Tl3Si26 (P-3m1) / r²SCAN+rVV10 / weighted surface energy γ̄ (Wulff shape): 0.72 J/m² / dominant facet family's share of the equilibrium crystal shape (ECS) area: 67 % / Wulff shape flatness: 3.75 / formation energy E$_f$ of 5 nm NPs: 0.217 eV/atom
triclinic Al7 Mg1 Mo8 O24 (P1) / r²SCAN+U / E$_{form}$: -2.53 eV/atom
monoclinic Ga1 Li1 N4 Sr2 Zn2 (P2$_1$/m) / DFT-r2SCAN / B$_0$: 110 GPa
orthorhombic Gd1 Ru2 Si1 (Cmcm) / DFT-r2SCAN / computed energy band gap: 0.00 eV
hexagonal Cs1 O6 Ta3 (P6$_3$/mcm) / DFT-r2SCAN / calculated density: 7.47 g/cc / energy relative to competing phases: 146 meV per atom / cohesive energy: 6.79 eV/atom
tetragonal Al4 As2 Cs1 Ru10 Ti4 (I4/mmm) / DFT-r2SCAN / calculated density: 7.56 g/cc / energy relative to competing phases: 37 meV per atom / cohesive energy: 5.59 eV/atom / D(E$_F$): 0.38 per eV per atom
orthorhombic B8 Pt1 Ti3 W2 (Pmmm) / DFT-r2SCAN / mean atomic volume: 9.6 Å³/atom
Ag6Ge2SiS9 (Cc) / DFT-HSE06 / computed E$_g$ (with SOC): 2.19 eV
rhombohedral Bi1 Rb1 S2 (R-3m) / r²SCAN+rVV10 / calculated density: 5.25 g/cc / energy relative to competing phases: -54 meV per atom / cohesive energy: 3.32 eV/atom
triclinic S31 Si16 (P1) / r²SCAN+rVV10 / E$_{form}$: -0.70 eV/atom
orthorhombic S1 Se1 Ti1 (Imma) / DFT-r2SCAN / E$_{form}$: -1.38 eV/atom
tetragonal Se1 Si1 Ti1 (P4/nmm) / DFT-r2SCAN / E$_{form}$: -0.94 eV/atom
tetragonal copper aluminum disulfide (P-4m2) / DFT-HSE06 / computed minimum direct energy gap: 2.76 eV [experiment: CuAlS2 (chalcopyrite, I-42d): band gap = 3.5 eV]
orthorhombic K2 Mg1 O2 (Ibam) / G₀W₀@r²SCAN / computed E$_g$^G₀W₀: 5.39 eV
Sr6Mn2TiGe3O18 (P4mm) / DFT-r2SCAN / B$_0$: 192 GPa
Co3NiSi8 (Pm-3m), interstitial H / DFT-r2SCAN / single-atom hydrogen binding energy in the host: -1.02 eV / V(host + one H atom) − V(host): 2.6 Å³ / difference in total cell magnetic moment (with minus without one interstitial H atom): 0.00 μ_B
Ti3Ta2Re4Pd (P4/mmm), (101) surface / DFT-r2SCAN / surface formation energy: 3.14 J/m²
cubic Cr1 Cs2 F6 Na1 (Fm-3m) / r²SCAN+U / rigidity modulus: 21 GPa / modulus of elasticity: 55 GPa
tetragonal Ag2 Ge1 Hg1 Te4 (I-4), (101)-oriented surface / r²SCAN+rVV10 / surface formation energy: 0.34 J/m²
monoclinic Se8 Tb6 Th1 (C2/m) / DFT-r2SCAN / B$_0$: 76 GPa
tetragonal zinc selenate (I-4) / DFT-HSE06 / E$_{form}$: -0.97 eV/atom [experiment: ZnSeO4 (phase not stated): formation enthalpy = -674 kJ/mol]
Zr3Zn3O (Fd-3m) / DFT-r2SCAN / E$_{form}$: -1.07 eV/atom
monoclinic Ca2 Ge1 I2 Sr1 (C2/m) / r²SCAN+rVV10 / rigidity modulus: 15 GPa / modulus of elasticity: 38 GPa
orthorhombic gallium arsenate (Cmcm) / DFT-HSE06 / E$_{form}$: -1.52 eV/atom [experiment: GaAsO4 (P3121): formation enthalpy = -240.6 kcal/mol (298 K)]